Crystal, System, Functional, Remark, Result
a Si vacancy near the interface of HfO2 on Si(001), "8.5 Å into the Si from interface 1, the upper (001) face of Si against HfO2, at a site bonded to 4 Si", HSE, one site in one model, total spin magnetic moment (q = -2) 0.00 μ_B; nearest Si–Si spacing across the vacancy for q = -2 2.64 Å
nitrogen vacancy near the interface of (1-100)-oriented GaN with SiO2, "interface 2, 1.8 Å into GaN, 4×Ga coordination", HSE, one site in one model, total spin magnetic moment (q = -3) 0.00 μ_B; nearest Ga–Ga spacing across the vacancy for q = -3 2.38 Å
V_O–2F complex near the interface of a-Al2O3 on a-InGaZnO4, 6.6 Å from interface 2 on the amorphous InGaZnO4 side, HSE, one site in one model, total spin magnetic moment (q = 0) 0.00 μ_B
an O vacancy near the interface of SiO2 on Si(111), "3.8 Å into the amorphous SiO2 from interface 2, at a site bonded to 2 Si", HSE, one site in one model, total spin magnetic moment (q = 0) 0.00 μ_B; nearest Si–Si spacing across the vacancy for q = 0 2.55 Å
Te on S's site in free-standing monolayer 1T-HfS2, -, HSE, "such sites, shapes and spins missed their lab check", "spin magnetic moment per supercell, charge state 0 0.0 μ_B; nearest-neighbour Te–Hf distance in charge state 0 2.90 Å; atomic charge of Te by Bader partitioning, total charge 0 -0.89 e"
Zn-for-W substitution in a freestanding 2H-phase WS2 monolayer, -, HSE, "the spin is unsure; may be a broken-symmetry spin state; such sites, shapes and spins missed their lab check", "spin magnetic moment per supercell, charge state 0 0.0 μ_B; spin magnetic moment per supercell, charge state -2 0.0 μ_B"
O vacancy near the interface in HfO2/SiO2/Si(110), "amorphous HfO2 side of the first SiO2/HfO2 boundary, interface 2, depth 3.5 Å, site coordinated to 3 Hf", HSE, one site in one model; the defect moves or rebonds away from this site, total spin magnetic moment (q = +2) 0.00 μ_B; nearest Hf–Hf spacing across the vacancy for q = +2 3.49 Å
interstitial H near the SiO2/4H-SiC interfaces on both polar faces, "0.6 Å into the amorphous SiO2 from interface 1, the Si face, (0001), of 4H-SiC against SiO2, bonded to 1 Si at charge +1, bonded to 1 Si at charge -1", HSE, one site in one model, "total spin magnetic moment (q = -1) 0.00 μ_B; minimum bond length at the H atom (H–Si bond), charge state -1 1.485 Å; partial charge of the hydrogen atom from intrinsic atomic orbitals, charge state -1 -0.12 e"
Si dangling bond (backed by two N and one O) with added Cl near the interface of Si4O5N2 on Si(001), 1.9 Å from interface 1 on the amorphous Si4O5N2 side, HSE, one site in one model, "total spin magnetic moment (q = 0) 0.00 μ_B; minimum bond length at the Cl atom (Cl–Si bond), charge state 0 2.035 Å; partial charge of the chlorine atom from intrinsic atomic orbitals, charge state 0 -0.27 e"
O vacancy with added H near the interface of Al2O3 on GaN(0001), "0.8 Å inside the a-Al2O3 layer, measured from interface 1 with the Ga-face (0001) of GaN", HSE, one site in one model; the passivant doesn't stay bonded at the defect; its depth differs with its charge, "total spin magnetic moment (q = +3) 0.00 μ_B; minimum bond length at the H atom (H–O bond), charge state +3 0.968 Å; partial charge of the hydrogen atom from intrinsic atomic orbitals, charge state +3 0.41 e"
an adatom of O on free-standing monolayer 1T-HfSe2, -, HSE, "the same atoms are lower as another defect; such sites, shapes and spins missed their lab check", "spin magnetic moment per supercell, charge state 0 0.0 μ_B; nearest-neighbour O–Se distance in charge state 0 1.79 Å; elevation of the oxygen atom above the sheet's outer plane of atoms with charge 0 0.08 Å; atomic charge of O by Bader partitioning, total charge 0 -1.17 e; spin magnetic moment per supercell, charge state -2 0.0 μ_B; nearest-neighbour O–Hf distance in charge state -2 1.77 Å"
H_i point defect near the interface of a-HfO2 on a-InGaZnO4, "d = 6.8 Å from interface 1 into a-InGaZnO4, bonding: 1 O (q = +1), 1 O (q = -1)", HSE, one site in one model, "total spin magnetic moment (q = +1) 0.00 μ_B; minimum bond length at the H atom (H–O bond), charge state +1 0.969 Å; partial charge of the hydrogen atom from intrinsic atomic orbitals, charge state +1 0.37 e"